{"compound": "hafnium carbodiimide (Hf(CN2)2)", "space_group": "Pbcn, No. 60", "method": "r2SCAN+rVV10", "net spin moment [μB per atom]": 0.0}
{"compound": "AlIr2O6", "space_group": "P42/mnm", "method": "r2SCAN", "net spin moment [μB per atom]": 0.0}